## CeHf₇O₁₆ [P1], holes
r2SCAN+SOC results
thermopower S with 1e+18 carriers/cm³ at room temperature: 629 μV K⁻¹
thermopower S with 1e+19 carriers/cm³ at room temperature: 432 μV K⁻¹
thermopower S with 1e+20 carriers/cm³ at room temperature: 242 μV K⁻¹
thermopower S with 1e+21 carriers/cm³ at room temperature: 103 μV K⁻¹

## CaPdF₆ [R-3], negative charge carriers (e⁻)
HSE06+SOC results
remark: The electrons are so heavy that they may hop rather than move in bands, which the calculation assumes
thermopower S with 1e+18 carriers/cm³ at room temperature: -812 μV K⁻¹
thermopower S with 1e+19 carriers/cm³ at room temperature: -614 μV K⁻¹
thermopower S with 1e+20 carriers/cm³ at room temperature: -416 μV K⁻¹
thermopower S with 1e+21 carriers/cm³ at room temperature: -222 μV K⁻¹

## ordered Mg₀.₄Hg₀.₂Zn₀.₄Se [I-4m2], holes
r2SCAN+SOC results
thermopower S with 1e+18 carriers/cm³ at room temperature: 528 μV K⁻¹
thermopower S with 1e+19 carriers/cm³ at room temperature: 336 μV K⁻¹
thermopower S with 1e+20 carriers/cm³ at room temperature: 173 μV K⁻¹
thermopower S with 1e+21 carriers/cm³ at room temperature: 49 μV K⁻¹

## BaMg₂Ge₂ [I4/mmm], negative charge carriers (e⁻)
HSE06+SOC results
thermopower S with 1e+18 carriers/cm³ at room temperature: 0 μV K⁻¹
thermopower S with 1e+19 carriers/cm³ at room temperature: 0 μV K⁻¹
thermopower S with 1e+20 carriers/cm³ at room temperature: -2 μV K⁻¹
thermopower S with 1e+21 carriers/cm³ at room temperature: -25 μV K⁻¹